MgMn$_4$SeTe$_4$ (space group R3m, #160) by PET-OMat-S+D3(BJ) (machine-learned potential) -> VRH shear modulus G 8.34 GPa, VRH Young's modulus 23.19 GPa, elastic stiffness constant C$_{11}$ 49.08 GPa, elastic stiffness constant C$_{12}$ 28.44 GPa, elastic stiffness constant C$_{13}$ 26.24 GPa, elastic stiffness constant C$_{33}$ 56.54 GPa
Zr3Pt (space group Cmcm) by DFT-PBEsol -> density 9.477 g/cm³, average nearest-neighbor distance 2.730 Å, lattice constant a 3.294 Å, b 10.60 Å, c-axis lattice parameter 9.413 Å, average first-shell bond length around the Zr site 3.098 Å
CuZrF$_6$ (space group P-1, #2) by LDA (VWN) -> net spin moment 0.00 μ_B/atom
Sc$_3$Hf$_2$ZrRu$_3$Ir$_3$ (space group Imm2, #44), -2.25% biaxial strain in the (010) plane by r2SCAN+SOC -> DOS near E$_F$ (about ±0.4 eV) 0.276 states/eV per atom
NaLi$_2$MoO$_4$ (space group P-42c, #112) by PBEsol+DMFT -> max. long-lived d moment (PM state) 0.813 μ_B, largest equal-time local magnetic moment of any d shell 1.635 μ_B
Ca2NiGa3Al4 (space group P-4m2) by DFT-PBEsol (remark: doubtful: the cell is unstable against strain in DFT) -> elastic stiffness constant C$_{11}$ 99.77 GPa, elastic stiffness constant C$_{12}$ 51.72 GPa, elastic stiffness constant C$_{13}$ 51.26 GPa, elastic stiffness constant C$_{33}$ 132.8 GPa, elastic stiffness constant C$_{44}$ -236.6 GPa
Ru6Ge2Si (space group P-62m) by PET-OMat-S (machine-learned potential) -> lowest Γ-point phonon frequency excluding acoustic modes (imaginary reported as negative) 49.82 cm^-1
NiAg$_5$ (space group Cmmm, #65) by EAM (force field) -> V/N 16.3 Å³/atom
K$_4$HClBr$_2$ (space group P2/m, #10) by DFT-r2SCAN -> Debye temperature (elastic) 207.9 K
Ti$_2$Se$_3$ (space group R-3m, #166) by r2SCAN+rVV10 -> V/N 20.5 Å³/atom
KInSe$_2$ (space group R-3m, #166) by DFT-PBEsol -> elastic stiffness constant C$_{13}$ 22.54 GPa, elastic stiffness constant C$_{33}$ 64.26 GPa, elastic stiffness constant C$_{44}$ 21.07 GPa, ν (Hill average) 0.275, polycrystalline longitudinal sound velocity 3.736 km s⁻¹, aggregate shear-wave velocity V$_S$ 2.081 km s⁻¹
α-Ta$_2$C (space group P-3m1, #164), -1.5% biaxial strain in the (10-10) plane by SCAN -> DOS near E$_F$ (about ±0.2 eV) 0.234 states/eV per atom